First-principles data

When Si substituting for Mo at the Σ5 (310)[001] symmetric tilt grain boundary in bcc Mo (one Si atom per 0.31 nm² of boundary, pulled along its normal at 0 K with the lateral lattice held, 52-site bicrystal 5.2 Å across at its narrowest with boundaries 13 Å apart) is calculated with r2SCAN (remark: not checked against measurements; too small to tell from the scatter between runs), the change in ideal tensile strength relative to the clean grain boundary is -4.4 %.

When an interstitial oxygen impurity at the Σ3 (111)[1-10] symmetric tilt grain boundary in body-centered cubic tungsten (one O atom per 0.17 nm² of boundary, pulled along its normal at 0 K with the lateral lattice held, 30-site bicrystal 4.5 Å across at its narrowest with boundaries 14 Å apart) is calculated with r2SCAN (remark: not checked against measurements), the change in ideal tensile strength relative to the clean grain boundary is -57.7 %.

When the fcc Cu Σ5(210)[001] symmetric tilt grain boundary with substitutional Te (one Te atom per 0.14 nm² of boundary, pulled along its normal at 0 K with the lateral lattice held, 30-site bicrystal 3.6 Å across at its narrowest with boundaries 12 Å apart) is calculated with r2SCAN (remark: not checked against measurements; the boundary with Te gave way in part first, so it may depend much on the loading steps), the change in ideal tensile strength relative to the clean grain boundary is -51.1 %.